Computed values

[PBEsol] AgCuAl2S4 [I-42m]: m_e* = 0.21 m_0